Simulation summary

Calculations on Ni(EtCp)2 adsorbed on Al-terminated Ni2Al3(10-11) with optB88-vdW//rev-vdW-DF2 (remark: the same calculation in rev-vdW-DF2 missed its lab check on binding energies) yield a harmonic ΔG_ads at 200 °C, 10 Pa of -0.61 eV, a harmonic ΔG_ads at 300 °C, 10 Pa of -0.28 eV and a harmonic ΔG_ads at 400 °C, 10 Pa of 0.04 eV.